First-principles data

Formula & Case & Functional & Remark & Result \\
\hline
bare tetragonal SrTiO3(001), SrO-ended & ordered monolayer of the sulfonic acid C12H26O3S (R-SO3H → RSO3* + H*, R = dodecyl, H* on a surface anion) & rev-vdW-DF2 & not checked against measurements; a small difference, which magnifies errors & differential reaction energy per molecule from 2.20 to 3.30 molecules/nm² (negative = favorable) -3.6 eV; differential reaction energy per molecule from 3.30 to 4.95 molecules/nm² (negative = favorable) -2.8 eV \\
bare Mo(110) substrate & ordered monolayer of the amine C6H7N (R-NH2 → RNH2*, R = phenyl) & r2SCAN+rVV10 on rev-vdW-DF2 geometries & not checked against measurements; a small difference, which magnifies errors & differential reaction energy per molecule from 4.09 to 4.77 molecules/nm² (negative = favorable) 0.4 eV \\
clean rutile GeO₂ (110) surface & ordered monolayer of C6H6O (R-OH → RO* + H*, R = phenyl, H* on a surface anion) & optB88-vdW on rev-vdW-DF2 geometries & not checked against measurements; sensitive to the slab's thickness; a small difference, which magnifies errors; at one density or more, protons moved, so the layer isn't quite the equation's product & differential reaction energy per molecule from 3.74 to 4.20 molecules/nm² (negative = favorable) -1.3 eV \\
bare Ru(0001) substrate & ordered monolayer of the phosphonic acid C10H6F17O3P (R-PO(OH)2 → RPO3H* + ½ H2, R = 1H,1H,2H,2H-perfluorodecyl) & optB88-vdW on rev-vdW-DF2 geometries & not checked against measurements; a small difference, which magnifies errors & differential reaction energy per molecule from 2.27 to 2.65 molecules/nm² (negative = favorable) -4.1 eV; differential reaction energy per molecule from 2.65 to 3.17 molecules/nm² (negative = favorable) -4.2 eV \\